formula & space group & case & method & remark & result \\
\hline
monoclinic hafnium oxide & P2₁/c, no. 14 & nearest-neighbor C_O–Ca_Hf pair, charge +2, on the O site with 3 Hf at 2.04 to 2.14 Å, atom: C with 2 O at 1.30 to 1.34 Å, 3 Hf at 2.45 to 2.78 Å and 1 Ca at 2.52 Å, part of the defect & r2SCAN ΔSCF & such values missed their lab check; less sure, as charge may have moved towards the hole & C 1s binding energy minus that of interstitial carbon in charge state +4 -3.51 eV; C 1s XPS shift due to final-state effects (referenced to interstitial carbon in the +4 charge state) -0.57 eV \\
α-cristobalite SiO2(101) with 4.9 single silanols per nm² & - & C atom (in C9H23HfN2O; bonded to 3 H and C; one of 4 alike) of the adsorbed product of the step O-Hf(NEtMe)3* + iPrOH → O-Hf(NEtMe)2(OiPr)* + HNEtMe (earlier: Hf(NEtMe)4 binds at O-H and loses NEtMe as HNEtMe), coverage 0.61 per nm² & r2SCAN ΔSCF on r2SCAN+rVV10 geometries & not checked against measurements; the product may have lower forms & core-level C 1s binding-energy shift relative to C bonded to 3 H and C in gaseous iPrOH, a mean over 2 such atoms -0.74 eV; initial-state part of the C 1s shift (relative to C bonded to 3 H and C in gaseous iPrOH, a mean over 2 such atoms) 0.26 eV; final-state (screening) part of the C 1s shift (relative to C bonded to 3 H and C in gaseous iPrOH, a mean over 2 such atoms) -1.00 eV \\
bare α-Al2O3(0001) & - & C atom (bonded to O and Co; C-O 1.14 Å, C-Co 1.78 Å; one of 3 alike) of intact adsorbed dicobalt hexacarbonyl tert-butylacetylene, coverage 0.73 per nm² & PBEsol ΔSCF on r2SCAN+rVV10 geometries & not checked against measurements; a bond of the surface opens; less sure, as electrons probably drifted into a level that the hole pulls down & core-level C 1s binding-energy shift (relative to C bonded to O and Co in gaseous CCTBA, a mean over 6 such atoms) -0.12 eV \\